compound & space group & case & method & remark & result \\
\hline
AuCu3-type In$_{3}$Sc & - & - & r2SCAN+SOC & doubtful & ⟨v$_{F}$⟩ 6.041 10⁵ m/s \\
ZrN & P6$_{3}$/mmc, hexagonal & uniaxially strained by +1% along [0001], zero transverse strain & AM05 & doubtful & ⟨v$_{F}$⟩ 4.723 10⁵ m/s \\
Hg$_{2}$TeS & R-3m, rhombohedral & - & PBE & doubtful & ⟨v$_{F}$⟩ 7.473 10⁵ m/s \\
CoNiO$_{2}$ & R-3m, rhombohedral & keeping the PtCoO$_{2}$ lattice & PBEsol & - & ⟨v$_{F}$⟩ 1.488 10⁵ m/s; maximum spin magnetic moment on a single atom 0.671 Bohr magnetons \\
In$_{3}$Lu & Pm-3m, cubic & (001) biaxial strain, ε = -2.4% & PBEsol & doubtful & ⟨v$_{F}$⟩ 6.953 10⁵ m/s \\
Al$_{3}$Cu & R-3m, rhombohedral & (11-20) biaxial strain, ε = +1% & PBEsol & doubtful & ⟨v$_{F}$⟩ 10.25 10⁵ m/s \\
CoPdOS & R3m, rhombohedral & (11-20) biaxial strain, ε = -1% & PBE & - & ⟨v$_{F}$⟩ 2.969 10⁵ m/s; strain energy per atom 2.702 meV/atom; mean biaxial stress (tension positive) -3.372 GPa \\
ScBN$_{2}$ & P4/mmm, tetragonal & - & PW91 & - & ⟨v$_{F}$⟩ 4.646 10⁵ m/s \\